First-principles data

orthorhombic K3CrS4 (Fmm2)
functional: r²SCAN+rVV10
remark: elastically unstable
calculated density: 2.30 g/cc

Mg5Au4Ga4 (I4/m)
functional: DFT (r2SCAN)
calculated density: 8.17 g/cc

orthorhombic Ba2InAsTe5 (Cmc21)
functional: r²SCAN+rVV10
calculated density: 5.78 g/cc

monoclinic NaNb3Te4O16 (P21/m)
functional: DFT (r2SCAN)
calculated density: 5.19 g/cc

NiAsS (P213)
functional: DFT (r2SCAN)
calculated density: 6.02 g/cc
observed: density 5.98 g/cm³ (gersdorffite)

orthorhombic CrFe3B2 (Fmm2)
functional: DFT (r2SCAN)
calculated density: 7.27 g/cc

monoclinic AlSnBrCl4 (C2/m)
functional: r²SCAN+rVV10
calculated density: 2.68 g/cc

trigonal CaTiIrO6 (P-31c)
functional: DFT (r2SCAN)
calculated density: 5.49 g/cc

orthorhombic BaMgSe2 (Cmcm)
functional: r²SCAN+rVV10
remark: elastically unstable
calculated density: 4.52 g/cc

cubic Cs3CeF6 (Fm-3m)
functional: r²SCAN+U
calculated density: 4.11 g/cc

monoclinic Y4CuIn (P21/m)
functional: DFT (r2SCAN)
calculated density: 5.47 g/cc

tetragonal La4RuZn3 (I4/mmm)
functional: DFT (r2SCAN)
calculated density: 7.00 g/cc

cubic RbYbF3 (Pm-3m)
functional: DFT (r2SCAN)
calculated density: 5.59 g/cc

La2TiPt3Ga4 (P-4m2)
functional: DFT (r2SCAN)
calculated density: 9.99 g/cc

monoclinic La2PdS3 (C2/c)
functional: r²SCAN+rVV10
remark: elastically unstable
calculated density: 5.29 g/cc

LaSbOTe2 (P4/nmm)
functional: r²SCAN+rVV10
calculated density: 6.33 g/cc

rhombohedral CoHfF6 (R-3m)
functional: r²SCAN+U
calculated density: 4.46 g/cc

La2Pt4Ge3Bi (P-4m2)
functional: DFT (r2SCAN)
calculated density: 11.8 g/cc

tetragonal Ce2CdO2Se2 (P42/nmc)
functional: DFT (r2SCAN)
calculated density: 6.40 g/cc

monoclinic BiCuS2 (Pm)
functional: DFT (r2SCAN)
calculated density: 6.25 g/cc
observed: BiCuS2 (emplectite, Pnma): density 6.38 g/cm³ (298 K)

rhombohedral NiMnTe6 (R-3)
functional: DFT (r2SCAN)
calculated density: 7.12 g/cc

UNiC2 (P4/nmm)
functional: DFT (r2SCAN)
calculated density: 11.8 g/cc

cubic Ba2PrRuO6 (Fm-3m)
functional: DFT (r2SCAN)
calculated density: 6.50 g/cc

Y2Zn3In (Fmmm)
functional: DFT (r2SCAN)
calculated density: 6.33 g/cc